{"compound": "MgMn2Se2Te", "space_group": "#44", "system": "on the lattice of MgZn2Se2Te", "method": "DFT-LDA", "average DOS within approximately ±0.2 eV of the Fermi level [states/eV per atom]": 0.255, "degree of spin polarisation around E_F [%]": -55.95, "largest atomic spin magnetic moment [Bohr magnetons]": 4.233}
{"compound": "SnSrZn", "space_group": "#194", "method": "optB88-vdW", "average DOS within approximately ±0.2 eV of the Fermi level [states/eV per atom]": 0.206}